Computed values

When a two-dimensional crystal of CdSbI in P21/m, no. 11 (1L nanosheet) is calculated with rVV10, the formation energy per atom is -0.37 eV/atom. We ran DFT-HSE06 on neutral V(As) (site 7 of 8) in In4Ga3AlAs8 in Pm, no. 6 (32-atom cell, chemical potentials of the pure elements) (remark: doubtful: it includes the strain energy of another functional's geometry) and found that its formation enthalpy is 3.11 eV.